DFT results

When the recoil ejection of O from the surface of fluorinated rutile GeO2(110), with 5.6 terminal F and 5.6 bridging F per nm² (primary knock-on atom O, 1.85 Å deeper than the outermost atom, 3 O–Ge bonds to the slab, directed along the normal toward vacuum, 1.07 nm² cell, 0 K) is calculated with r2SCAN molecular dynamics (remark: not checked against measurements), the residual outward Ek of escaped O (est., E_recoil = 11.26 eV) is 0.71 eV.
We ran PBE0-D3(BJ) on r2SCAN+rVV10 geometries on one triplet O2 molecule in Hf₂Si₂O₅N₂ with an amorphous structure (most stable location in one simulation box, center-to-nearest-atom distance in undisturbed glass: 2.46 Å, shortest O···O contact: 2.52 Å) (remark: not checked against measurements; a learned potential made the glass; the search can miss sites where the gas takes an electron or reacts) and found that its incorporation energy relative to the isolated gas species (negative if bound) is 0.90 eV.
We ran r²SCAN on Y on Ni's site in amorphous Ni50Zr50 (mean over sites) (remark: this method missed its lab check; a learned potential made the glass; only 1 site gave a value; sites were chosen for an easy hop of the host's atom) and found that its activation energy offset from nickel self-diffusion by vacancy hopping (migration energy difference minus vacancy binding energy) is -0.63 eV.
We ran PBEsol on r2SCAN+rVV10 geometries on a free-standing (001) slab of monoclinic (P21/c) ZrO₂ with 6 cation layers (dopants in the second cation layer: 1 Ce for Zr in a bare 2×1 cell of 54 Å²) (remark: the same calculation in r2SCAN+rVV10 missed its lab check) and found that its segregation energy of Ce from the film's middle, negative if favorable is -0.344 eV per Ce.
When IrO2 (P42/mnm) (rutile-type structure, in shear on (110) along [001], other stresses relaxed) is calculated with r²SCAN, the deformation energy (21% strain in shear) is 166.0 meV atom⁻¹, the deformation energy (24.5% strain in shear) is 223.9 meV atom⁻¹ and the deformation energy (28% strain in shear) is 289.9 meV atom⁻¹.
When a free-standing 2.95 nm thick (001) film of NbAs (I41md) (20 atomic layers, unlike faces with the top one Nb-terminated, with 8.3 O atoms/nm² adsorbed in an ordered layer on the top face) is calculated with PBEsol on rescaled r2SCAN geometries, the electronic density of states D(EF) per atom of the conducting material is 0.187 states/(eV atom).
We ran DD-PBE0 on HSE06 geometries on S on N's site in wurtzite AlN (P63mc) (charge 0, spin 1/2, about Cs symmetry, nucleus: Al with 4 N at 1.88 to 1.91 Å, 3.26 Å from the atom with the most spin) and found that its ²⁷Al nuclear quadrupole coupling constant (NQCC) is -2.53 MHz and its local spin population from Voronoi analysis is 0.012 electrons.
We ran GGA-PBEsol on AlN:Mg,Si (16.7 and 16.7 cat%, respectively), layered hexagonal structure with the layers fixed flat (in-plane lattice fixed to that of wurtzite (0001) at -2% biaxial strain, one Al₃₂Mg₈Si₈N₄₈ special quasirandom structure) (remark: not checked against measurements) and found that its lattice parameter a is 3.063 Å and its c-axis lattice parameter is 4.628 Å.
We ran rev-vdW-DF2 on an ordered monolayer of the carboxylic acid C9H18O2 (R-COOH → RCOO* + H*, R = octyl, H* on a surface anion) on bare tetragonal SrTiO3(001), TiO2-ended (remark: not checked against measurements; a small difference, which magnifies errors) and found that its ΔE_rxn per additional molecule for a coverage change from 3.30 to 4.95 nm⁻² (exothermic if negative) is -1.5 eV.
We ran HSE on Ga on Mg's site next to Sc on Mg's site in MgO (Fm-3m) (charge +1, spin 1/2, about C2v symmetry, nucleus: O with 1 Ga at 2.02 Å and 5 Mg at 2.11 to 2.15 Å, 2.02 Å from the atom with the most spin, mean of 2 alike) (remark: this charge is never the stable one) and found that its Fermi contact hyperfine coupling a_iso of ¹⁷O is -87.4 MHz, its axial component of the ¹⁷O hyperfine tensor, (A∥ − A_iso)/2 is -8.63 MHz, its ¹⁷O quadrupolar coupling constant CQ is -1.95 MHz, its ηQ is 0.06, its local spin population from Voronoi analysis is 0.057 electrons and its local s-channel spin population (PAW-sphere projection) is 0.010 electrons.
When the reaction AsH3(g) → AsH2* + H* (dissociative adsorption; AsH2 goes to the Ga atom and H to the N atom) at two bonded surface atoms (bare Ga and bare N) on clean (110)-oriented GaAs surface (1.35 nm² surface cell) is calculated with r2SCAN+rVV10, the d_As-Ga (new bond, final state) is 2.44 Å and the d_H-N (new bond, final state) is 1.03 Å.
We ran r2SCAN ΔSCF on an added N atom (bonded to 4 W at 1.90 to 2.17 Å; in the electrode's outer plane that the polarization points towards) at interstitial N (in the electrode's outer plane that the polarization points towards) in a stack of W(001)/Hf₀.₅Zr₀.₅O₂ (orthorhombic)/W(001) + 6.0 O/nm² (remark: atoms' shifts narrowly missed their lab check; one small model of the interface; the stack has a lower, rebuilt form; atoms move off their sites; the oxide's binding energies are probably too high) and found that its N 1s XPS peak position in binding energy (EF = 0, calibrated to one measured peak) is 397.50 eV.
We ran HISS on nitrogen at an interstitial site in m-ZrO₂ (net magnetization 0 μB (q = +5), 1 μB (q = +4), metastable geometry for q = +5) (remark: a lower electronic state was found; one charge is never the lowest (negative U); an unsure charge correction; other motions may carry the capture; such barriers missed their lab check, and real ones can be far lower) and found that its ΔEb for e⁻ capture (Marcus), initial charge state +5 is 1.94 eV.
We ran RPBE on rescaled r2SCAN geometries on a free-standing (01-11) slab, 0.7 nm thick, of Ta₂N (P-3m1) (9-atomic-layer slab, Ta-terminated on both sides, unrelaxed spacing of 0.18 Å to the subsurface N layer) (remark: not checked against measurements) and found that its excess energy with respect to bulk at 0 K is 0.385 eV per atom and its (E − E_bulk)/A at 0 K (A the nominal surface area) is 1.59 J m⁻².
We ran r²SCAN on an O atom (bonded to 2 In and 1 Zn; to 2 In, 1 Ga and 1 Zn without the defect; 2.49 Å from the defect) at an O vacancy (charge +2; the missing O was bonded to 1 In and 3 Zn; nearest metals Zn at 2.0 Å, Zn at 2.5 Å, In at 2.5 Å, Zn at 2.9 Å and Zn at 3.2 Å) in underdense amorphous InGaZnO₄ of density 4.75 g/cm³ (remark: such values missed their lab check; a learned potential made the glass) and found that its ¹⁷O NMR quadrupolar coupling parameter C_Q is 5.48 MHz and its asymmetry parameter η of the electric field gradient tensor is 0.57.
We ran HSE on a substitutional tungsten impurity at the hafnium site in HfO₂ (Pca2₁) (charge +1, spin 1/2, about C1 symmetry, nucleus: O with 1 W at 2.06 Å and 3 Hf at 2.16 to 2.30 Å, 2.06 Å from the atom with the most spin) (remark: the electron may be partly the host's own) and found that its ¹⁷O principal hyperfine coupling constant (smallest in magnitude) is 4.89 MHz, its ¹⁷O A-tensor eigenvalue of intermediate magnitude is 6.34 MHz, its oxygen-17 hyperfine interaction tensor eigenvalue farthest from zero is -8.94 MHz and its core correction A1c to the ¹⁷O Fermi-contact hyperfine coupling is 2.13 MHz.
When gallium and lutetium co-doped zinc blende AlN, 16.7 at.% Ga and 16.7 at.% Lu on the cation sublattice (zero external stress, random alloy modelled by one Al₃₂Ga₈Lu₈N₄₈ SQS) is calculated with DFT-LDA (remark: not checked against measurements), the energy relative to the wurtzite phase is 49.4 meV per formula unit.
When a surface O atom (bonded to Zn, and to Ta of the adsorbate; accepting an H bond from O; level with the adsorbate-free surface's top heavy atom) beside the adsorbed product of the step O-H* + Ta(NMe2)5 → O-Ta(NMe2)4* + HNMe2 on hydroxylated wurtzite ZnO(10-10), with 3.0 terminal OH, 3.0 bridging OH and 3.0 H2O per nm² (coverage 0.75 per nm²) is calculated with r2SCAN+rVV10 (remark: the product may have lower forms), the bond length d(O-Zn) is 1.91 Å, the O–Ta(ads) bond length is 1.84 Å and the d(H···A) of the H-bond accepted from O is 1.81 Å.
We ran PW6B95-D3(BJ)//ωB97X-D3(BJ) on the gas-phase oxidative addition RhCp + H2S → RhHCp(SH) (remark: the same calculation in ωB97M-V missed its lab check on activation energies; spin-contaminated) and found that its ΔH‡(298 K) relative to separated reactants on the singlet surface is -61.7 kJ mol⁻¹.
We ran HSE06 ΔSCF on an O atom (bonded to 1 H at 0.96 Å and 1 Ge at 1.74 Å with an angle of 117°; bonded to the added H; 1.9 Å into the amorphous GeO2 from the interface) at interstitial H (charge 0; spin moment 1 μB; 2.4 Å into the amorphous GeO2 from the interface) in a stack of Ge(001)–GeO₂ interface (remark: atoms' shifts narrowly missed their lab check; one small model of the interface; the mean of any spin-split line; the H stays a proton, with its electrons on the stack's own atoms) and found that its O 1s core-level shift relative to the same atom in the defect-free structure is 1.15 eV.
We ran rev-vdW-DF2 on the band of the N-H stretch of NH bonded to two Si (2 modes per cell) at the reacting site after the step N-H* + Hf(NMe2)4 → N-Hf(NMe2)3* + HNMe2 on β-Si3N4(10-10) with 4.5 NH2 and 4.5 NH per nm² (1.3 nm² cell) (remark: such values missed their lab check in r2SCAN+rVV10; the product may have lower forms) and found that its intensity-weighted average harmonic wavenumber is 3446 cm-1.
When Cl loss from MoO₂Cl₂* to give MoO₂Cl* and Cl* on the Si-terminated (110) facet of Mo₃Si already carrying 5.9 I adatoms per nm² (surface cell area 1.35 nm²) is calculated with optB88-vdW//rev-vdW-DF2 (remark: the same calculation in rev-vdW-DF2 missed its lab check on clean surfaces' barriers; the barrier may be far too high, as the path may not begin at the reactant's lowest pose; the layer rearranges into a higher form than its reference, and a lower one may exist; it binds differently on the clean surface), the change in apparent activation energy relative to the clean surface, both measured from the gas phase is 3.06 eV.
We ran r²SCAN on a defect pair of the gallium vacancy and a substitutional nitrogen impurity at the oxygen site in β-Ga₂O₃ (C2/m) (4 O around the Ga site (mean 1.84 Å) and 3 Ga around the O site (mean 1.87 Å), M = 0 μ_B for charge +2, 1 μ_B for charge +1) (remark: one charge is never the lowest (negative U); the same atoms are lower as another defect; it has rearranged away from the named sites; from an extrapolated curve; such values missed their lab check) and found that its Franck–Condon relaxation energy in charge state +1 after a vertical transition from charge state +2 is 1.47 eV and its Huang–Rhys factor S for relaxation in charge state +1 from the geometry of charge state +2 is 35.
We ran ωB97M-V/SMD//B3LYP-D4 on the third transition state (TS3) in the mechanism by which H₃PO₄ breaks the Ta–O bond of TaO(OH)₂-OTaO(OH)₂ (a cluster representing Ta₂O₅) in water (1 further explicit water, etchant at 1 mol/L, a path on which the metal first binds the new group; at this point: Ta-O breaks) and found that its WBI(Ta–O_leaving) is 0.05, its central Ta atomic charge (IAO) is 2.04 e and its IAO charge q(O) of the leaving atom is -0.79 e.